Calculated properties

Compound  Theory  Reaction enthalpy at 298 K [eV]
reaction Ni(CH2CHCH2)Cp(g) + (CH3)2NNH2(g) → Ni(s) + 8/3 CH3CHCH2(g) + 2 HCN(g)  CCSD(T) with measured sublimation enthalpies  0.30